orthorhombic ordered Zr<sub>0.5</sub>Ti<sub>0.5</sub>TaN<sub>2</sub> [Pmm2]
functional: DFT (LDA)
remark: doubtful: it includes the strain energy of another functional's geometry
ΔE<sub>f</sub>: -1.78 eV/atom